Simulation summary

compound & space group & system & method & remark & result & measured \\
\hline
Pt5PdGe2Si & Amm2 & - & GGA-PBEsol & - & mean density of states in a window of roughly ±0.2 eV centred on E$_{F}$ 0.212 states/eV per atom & - \\
ZnCu & No. 166 & under biaxial strain of +2.25% in the (0001) plane & GGA-PBE & - & mean density of states in a window of roughly ±0.2 eV centred on E$_{F}$ 0.280 states/eV per atom; mean biaxial stress (tension positive) 5.143 GPa & - \\
Co$_{3}$Fe$_{3}$Si$_{2}$ & No. 160 & under biaxial strain of -1.5% in the (0001) plane & WC & doubtful & mean density of states in a window of roughly ±0.2 eV centred on E$_{F}$ 0.503 states/eV per atom; DOS spin polarization near E$_{F}$ -13.72 % & - \\
zirconium ditelluride (ZrTe$_{2}$) & - & sheet, uniaxial strain of +0.5% parallel to the shortest primitive vector & GGA-PBE & - & mean density of states in a window of roughly ±0.2 eV centred on E$_{F}$ 0.327 states/eV per atom & - \\
AlAuLu$_{2}$Se$_{5}$ & No. 156 & pressurized to 0.5 GPa & RPBE & - & mean density of states in a window of roughly ±0.2 eV centred on E$_{F}$ 0.152 states/eV per atom & - \\
PbSi & No. 225 & - & r²SCAN & - & mean density of states in a window of roughly ±0.2 eV centred on E$_{F}$ 0.563 states/eV per atom; average Fermi velocity 13.56 10⁵ m/s & - \\
alpha-tin monoxide & No. 129 & under biaxial strain of -1.2% in the (001) plane & PBEsol+D3(BJ) & - & mean density of states in a window of roughly ±0.2 eV centred on E$_{F}$ 0.064 states/eV per atom & - \\
AlMo$_{2}$ & No. 139 & - & r²SCAN & - & mean density of states in a window of roughly ±0.2 eV centred on E$_{F}$ 0.774 states/eV per atom; average Fermi velocity 3.552 10⁵ m/s & - \\
Al$_{4}$NSb$_{3}$ & No. 65 & - & r²SCAN & doubtful & mean density of states in a window of roughly ±0.2 eV centred on E$_{F}$ 0.356 states/eV per atom & - \\
osmium (Os) & No. 194 & pressurized to 5 GPa & DFT-LDA & - & mean density of states in a window of roughly ±0.2 eV centred on E$_{F}$ 0.585 states/eV per atom; average Fermi velocity 8.076 10⁵ m/s & - \\
CsCl-type InRh & Pm-3m & - & GGA-PBE & - & mean density of states in a window of roughly ±0.2 eV centred on E$_{F}$ 0.560 states/eV per atom; average Fermi velocity 4.069 10⁵ m/s & - \\
Ni$_{2}$Sr$_{3}$O$_{5}$ & No. 71 & under biaxial strain of -2.4% in the (100) plane & vdW-DF2 & doubtful & mean density of states in a window of roughly ±0.2 eV centred on E$_{F}$ 0.400 states/eV per atom; DOS spin polarization near E$_{F}$ -53.21 % & - \\
ordered Hf$_{0.4}$Ti$_{0.6}$N & No. 166 & - & DFT-LDA & - & mean density of states in a window of roughly ±0.2 eV centred on E$_{F}$ 0.405 states/eV per atom & - \\
ZrW$_{2}$Si$_{2}$ & No. 139 & in the Co$_{2}$ZrSi$_{2}$ lattice & GGA-PBE & - & mean density of states in a window of roughly ±0.2 eV centred on E$_{F}$ 0.737 states/eV per atom & - \\
AuCu3Sn4 & P2/m & -0.8% biaxial strain in the (001) plane & GGA-PBE & - & mean density of states in a window of roughly ±0.2 eV centred on E$_{F}$ 0.346 states/eV per atom; mean biaxial stress (tension positive) -0.452 GPa & - \\
PNbO4 & Cmmm & - & GGA-PBE & doubtful & mean density of states in a window of roughly ±0.2 eV centred on E$_{F}$ 0.076 states/eV per atom & - \\
ordered Hf$_{0.5}$Zr$_{0.5}$N & No. 187 & under biaxial strain of -3.6% in the (0001) plane & LDA+SOC & - & mean density of states in a window of roughly ±0.2 eV centred on E$_{F}$ 0.290 states/eV per atom & - \\
L10 NiFe & - & uniaxially strained by -1% along [110] & GGA-PBE & - & mean density of states in a window of roughly ±0.2 eV centred on E$_{F}$ 0.615 states/eV per atom; average Fermi velocity 4.615 10⁵ m/s; DOS spin polarization near E$_{F}$ -27.46 %; largest on-site spin moment 2.550 μB; ΔE vs. the undeformed cell 0.319 meV per atom; uniaxial stress σ (positive in tension) -1.151 GPa & unstrained Fe0.5Ni0.5 (alloy, Fm-3m): ordered moment 2.54 μB (single crystal, for Fe, 300 K, disordered, neutron scattering) \\
PtSnS$_{2}$Te$_{2}$ & No. 10 & - & optB86b-vdW & - & mean density of states in a window of roughly ±0.2 eV centred on E$_{F}$ 0.236 states/eV per atom & - \\
Ca3In & Fm-3m & - & GGA-PBE & - & mean density of states in a window of roughly ±0.2 eV centred on E$_{F}$ 0.693 states/eV per atom; average Fermi velocity 4.062 10⁵ m/s & - \\
Hf3Ru3BiAs2 & P3 & +4.5% biaxial strain in the (0001) plane & GGA-PBE & - & mean density of states in a window of roughly ±0.2 eV centred on E$_{F}$ 0.741 states/eV per atom & - \\
Mg$_{2}$Sb & No. 225 & in the Mg$_{2}$Pb lattice & revPBE+D3(BJ) & - & mean density of states in a window of roughly ±0.2 eV centred on E$_{F}$ 0.646 states/eV per atom; average Fermi velocity 7.932 10⁵ m/s & - \\
ordered Hf$_{0.75}$Zr$_{0.25}$N & No. 65 & pressurized to 6 GPa & DFT-LDA & - & mean density of states in a window of roughly ±0.2 eV centred on E$_{F}$ 0.318 states/eV per atom & - \\
AlFeLa$_{2}$O$_{6}$ & No. 123 & pressurized to 5 GPa & r²SCAN & - & mean density of states in a window of roughly ±0.2 eV centred on E$_{F}$ 0.235 states/eV per atom; DOS spin polarization near E$_{F}$ -50.41 % & - \\
CuTa & No. 123 & - & GGA-PBE & - & mean density of states in a window of roughly ±0.2 eV centred on E$_{F}$ 0.894 states/eV per atom; arithmetic mean of the Voigt and Reuss shear moduli 53.86 GPa; Young's modulus E in the Hill approximation 146.6 GPa; second-order elastic constant C$_{11}$ 234.9 GPa; second-order elastic constant C$_{12}$ 160.0 GPa; second-order elastic constant C$_{13}$ 140.1 GPa & - \\
zirconium trialuminide (ZrAl$_{3}$) & No. 139 & in the TiAl$_{3}$ lattice & GGA-PBEsol & - & mean density of states in a window of roughly ±0.2 eV centred on E$_{F}$ 0.338 states/eV per atom; average Fermi velocity 5.793 10⁵ m/s & - \\
ZrTaCN & No. 156 & uniaxially strained by +2.4% along [1$\bar{1}$00] & GGA-PBEsol & - & mean density of states in a window of roughly ±0.2 eV centred on E$_{F}$ 0.721 states/eV per atom; average Fermi velocity 2.971 10⁵ m/s; ΔE vs. the undeformed cell 8.097 meV per atom; uniaxial stress σ (positive in tension) 9.702 GPa & - \\
AlAg & No. 6 & under biaxial strain of -1.5% in the (001) plane & GGA-PBEsol & - & mean density of states in a window of roughly ±0.2 eV centred on E$_{F}$ 0.279 states/eV per atom; ΔE vs. the undeformed cell 3.744 meV per atom; mean biaxial stress (tension positive) -2.495 GPa & - \\
AlGaNAs & No. 25 & - & AM05 & - & mean density of states in a window of roughly ±0.2 eV centred on E$_{F}$ 0.165 states/eV per atom; average Fermi velocity 4.701 10⁵ m/s & - \\
Ni3S2 & R32 & - & DFT-LDA & - & mean density of states in a window of roughly ±0.2 eV centred on E$_{F}$ 0.361 states/eV per atom & - \\
PtRu & No. 123 & - & RPBE & - & mean density of states in a window of roughly ±0.2 eV centred on E$_{F}$ 1.500 states/eV per atom; average Fermi velocity 4.508 10⁵ m/s & - \\
PtSiCSn & P3m1 & at 3 GPa & DFT-LDA & - & mean density of states in a window of roughly ±0.2 eV centred on E$_{F}$ 0.373 states/eV per atom & - \\